Calculated properties

RPBE ΔSCF on r2SCAN+rVV10 geometries run on clean RuAl(110) slab, Cl atom (in Cl4Ta; bonded to Ta; one of 2 alike) of reacted TaCl5 (split into Cl4Ta (on Al and Ru) and Cl (on Al and Ru)), coverage 1.00 per nm² (remark: not checked against measurements; other products may be lower) finished: Cl 2p3/2 binding energy shift relative to the average over inequivalent Cl atoms bonded to Ta in gas-phase TaCl5, with the adsorbate-free surface's work function added = -2.63 eV
PBEsol ΔSCF on r2SCAN+rVV10 geometries run on clean AlN(10-10) slab, Cl atom (in ClH2Si; bonded to Si, and to Al of the surface) of reacted SiH2Cl2 (split into ClH2Si (on Al and N) and Cl (on Al)), coverage 1.08 per nm² (remark: not checked against measurements; other products may be lower) finished: Cl 2p3/2 binding energy minus that of Cl bonded to Si in gaseous SiH2Cl2 = -1.46 eV
PBEsol ΔSCF on r2SCAN+rVV10 geometries run on adsorbate-free Cu (111) facet, Cl atom (in Al2Cl5; bonded to Al; one of 2 alike) of reacted Al2Cl6 (split into Al2Cl5 (on Cu) and Cl (on Cu)), coverage 1.14 per nm² (remark: not checked against measurements; other products may be lower) finished: Cl 2p3/2 XPS chemical shift referenced to Cl bonded to Al in the free Al2Cl6 molecule after addition of the adsorbate-free surface's work function = -2.73 eV
PBEsol ΔSCF on r2SCAN+rVV10 geometries run on adsorbate-free Ru (0001) facet, Cl atom (bonded to Si) of intact adsorbed SiCl2, coverage 0.99 per nm² (remark: not checked against measurements; at best metastable, as a reacted form is lower) finished: Cl 2p3/2 XPS chemical shift referenced to Cl bonded to Si in the free SiCl2 molecule after addition of the adsorbate-free surface's work function = -2.25 eV
r2SCAN ΔSCF on r2SCAN+rVV10 geometries run on a-Al2O3 with F coverage of 7.2 nm⁻², Cl atom (bonded to Ti; Cl-Ti 2.17 Å) of intact adsorbed TiCl4, coverage 0.90 per nm² (remark: not checked against measurements; one small patch, and a learned potential made the glass; the surface is metastable, as it has a lower form; partly dissociated, with a bond stretched by over 18%; a bond of the surface opens) finished: Cl 2p3/2 binding energy minus that of Cl bonded to Ti in gaseous TiCl4 = -0.83 eV, Cl 2p3/2 initial-state shift vs. Ti-bound Cl in TiCl4(g) = 0.00 eV, electronic relaxation part of the chlorine 2p3/2 XPS shift, referenced to Cl attached to Ti in TiCl4 vapour = -0.83 eV
HSE06 ΔSCF on r2SCAN+rVV10 geometries run on (101) surface of α-cristobalite SiO2 with a single-silanol density of 4.9 nm⁻², Cl atom (in Cl2HHfSe; bonded to Hf; one of 2 alike) of the adsorbed product of the step O-HfCl3* + H2Se → O-HfCl2(SeH)* + HCl (earlier: HfCl4 binds at O-H and loses Cl as HCl), coverage 0.61 per nm² (remark: not checked against measurements; the product may have lower forms) finished: Cl 2p3/2 binding energy minus that of Cl bonded to Hf in gaseous HfCl4 = -1.51 eV
r2SCAN ΔSCF on r2SCAN+rVV10 geometries run on adsorbate-free Rh (111) facet, Cl atom (bonded to Si, and to Rh of the surface; one of 4 alike) of intact adsorbed Si2Cl6, coverage 1.01 per nm² (remark: not checked against measurements; at best metastable, as a reacted form is lower) finished: Cl 2p3/2 XPS chemical shift referenced to Cl bonded to Si in the free Si2Cl6 molecule after addition of the adsorbate-free surface's work function = -1.17 eV, Cl 2p3/2 XPS shift due to initial-state effects, relative to Si-bound Cl in Si2Cl6 vapor, after adding the work function of the surface without adsorbate = 1.46 eV, core-hole screening part of the Cl 2p3/2 CLS relative to Cl bonded to Si in an isolated Si2Cl6 molecule, with the pre-adsorption surface work function added to the binding energy = -2.63 eV
HSE06 ΔSCF on r2SCAN+rVV10 geometries run on HfO2(001) (monoclinic, hydroxylated, bridging OH at 7.6 nm⁻²), Cl atom (in ClMoO2; bonded to Mo; accepting an H bond from O) of the adsorbed product of the step O-H* + MoO2Cl2 → O-MoO2Cl* + HCl, coverage 0.95 per nm² (remark: not checked against measurements; the product may have lower forms) finished: Cl 2p3/2 binding energy minus that of Cl bonded to Mo in gaseous MoO2Cl2 = -2.86 eV
r2SCAN ΔSCF on r2SCAN+rVV10 geometries run on bare, unpassivated NiSi(010) (space group No. 62, Pnma setting, b shortest), Cl atom (bonded to Mo) of intact adsorbed MoCl5, coverage 0.89 per nm² (remark: not checked against measurements; the thin slab distorts; the surface is metastable, as it has a lower form; partly dissociated, with a bond stretched by over 18%; at best metastable, as a reacted form is lower; a charge-transfer final state, so the main line may lie higher) finished: Cl 2p3/2 XPS chemical shift referenced to Cl bonded to H in the free HCl molecule after addition of the adsorbate-free surface's work function = -5.05 eV, core-hole screening part of the Cl 2p3/2 CLS relative to Cl bonded to H in an isolated HCl molecule, with the pre-adsorption surface work function added to the binding energy = -3.92 eV
r2SCAN ΔSCF on r2SCAN+rVV10 geometries run on Si(100)-(2×1), with one H on each dimer atom, Cl atom (bonded to Hf; one of 4 alike) of intact adsorbed HfCl4, coverage 0.85 per nm² (remark: not checked against measurements) finished: Cl 2p3/2 binding energy minus that of Cl bonded to Hf in gaseous HfCl4 = -1.76 eV, Cl 2p3/2 initial-state shift vs. Hf-bound Cl in HfCl4(g) = -0.47 eV, electronic relaxation part of the chlorine 2p3/2 XPS shift, referenced to Cl attached to Hf in HfCl4 vapour = -1.29 eV
r2SCAN ΔSCF on r2SCAN+rVV10 geometries run on bare (0001) β-Si3N4, Cl atom (in Cl3Hf; bonded to Hf, and to Si of the surface; one of 3 alike) of the adsorbed product of the step HfCl4 → HfCl3* + Cl*, coverage 0.67 per nm² (remark: not checked against measurements; the surface is metastable, as it has a lower form; the product may have lower forms) finished: Cl 2p3/2 binding energy minus that of Cl bonded to Hf in gaseous HfCl4 = -0.13 eV, Cl 2p3/2 initial-state shift vs. Hf-bound Cl in HfCl4(g) = 1.11 eV, electronic relaxation part of the chlorine 2p3/2 XPS shift, referenced to Cl attached to Hf in HfCl4 vapour = -1.24 eV
PBEsol ΔSCF on r2SCAN+rVV10 geometries run on adsorbate-free W (110) facet, Cl atom (bonded to Mo) of intact adsorbed MoO2Cl2, coverage 0.88 per nm² (remark: not checked against measurements; partly dissociated, with a bond stretched by over 18%; at best metastable, as a reacted form is lower) finished: Cl 2p3/2 XPS chemical shift referenced to Cl bonded to Mo in the free MoO2Cl2 molecule after addition of the adsorbate-free surface's work function = -3.76 eV
PBEsol ΔSCF on r2SCAN+rVV10 geometries run on bare (001) surface of C54-TiSi2, Cl atom (in Cl3Si; bonded to Si) of reacted SiCl4 (split into Cl3Si (on Si and Ti) and Cl (on Ti)), coverage 0.64 per nm² (remark: not checked against measurements; the thin slab distorts; the surface is metastable, as it has a lower form; other products may be lower) finished: Cl 2p3/2 XPS chemical shift referenced to Cl bonded to Si in the free SiCl4 molecule after addition of the adsorbate-free surface's work function = -2.92 eV
r2SCAN ΔSCF on r2SCAN+rVV10 geometries run on Mo(110) surface with a 1/2 ML (2×1) oxygen overlayer in threefold sites, Cl atom (in Cl3Hf; bonded to Hf) of the adsorbed product of the step HfCl4 → HfCl3* + Cl*, coverage 0.89 per nm² (remark: not checked against measurements; the product may have lower forms) finished: Cl 2p3/2 XPS chemical shift referenced to Cl bonded to Hf in the free HfCl4 molecule after addition of the adsorbate-free surface's work function = -2.02 eV, Cl 2p3/2 XPS shift due to initial-state effects, relative to Hf-bound Cl in HfCl4 vapor, after adding the work function of the surface without adsorbate = -0.32 eV, core-hole screening part of the Cl 2p3/2 CLS relative to Cl bonded to Hf in an isolated HfCl4 molecule, with the pre-adsorption surface work function added to the binding energy = -1.70 eV
PBEsol ΔSCF on r2SCAN+rVV10 geometries run on adsorbate-free CoSi2(111) cut to expose an intact Si-Co-Si sandwich layer, Cl atom (in Cl3Ta; bonded to Ta, and to Co and Si of the surface) of reacted TaCl5 (split into Cl3Ta (on Co and Si), Cl (on Si) and Cl (on Co and Si)), coverage 0.91 per nm² (remark: not checked against measurements; other products may be lower) finished: Cl 2p3/2 binding energy shift relative to the average over inequivalent Cl atoms bonded to Ta in gas-phase TaCl5, with the adsorbate-free surface's work function added = -1.32 eV
PBEsol ΔSCF on r2SCAN+rVV10 geometries run on Si0.5Ge0.5(100) with Si–OH and Ge–H on every dimer, alternating sides along the dimer row, Cl atom (in Cl3Hf; bonded to Hf; accepting an H bond from O; one of 3 alike) of the adsorbed product of the step O-H* + HfCl4 → O-HfCl3* + HCl, coverage 0.82 per nm² (remark: not checked against measurements; one random arrangement of the alloy; the product may have lower forms) finished: Cl 2p3/2 binding energy minus that of Cl bonded to Hf in gaseous HfCl4 = -1.72 eV